HSE06 ΔSCF on r2SCAN geometries gives the tin–tin complex (Sn_{Hf}–Sn_{Hf}) in monoclinic hafnium dioxide (charge -2, atom: O with 2 Sn at 1.98 to 2.17 Å and 1 Hf at 2.06 Å, 2.0 Å from the defect) (remark: such values missed their lab check) an O 1s BE shift referenced to the same crystallographic site in the pristine host of -0.61 eV and an O 1s core-level binding energy shift relative to the average over O sites in the perfect crystal of -0.87 eV.